crystal; method; remark; activation energy from the adsorbed reactant [eV]
loss of one H atom from adsorbed CH3C(C)O to the Mo(321) surface, leaving CH2C(C)O* and H*; optB88-vdW//rev-vdW-DF2; the same calculation in rev-vdW-DF2 missed its lab check; 0.66
reaction [CH3][N]1[Si]2[N]([CH3])[C]12[CH3]* → cyclo[C(CH3)N(CH3)SiN(CH3)]* on Ru(10-11); rev-vdW-DF2; "this method missed its lab check; a bond is so stretched that an adsorbate may be little more than its pieces; the barrier may be far too high, as the path may not begin at the reactant's lowest pose; further bonds break past the saddle"; 0.58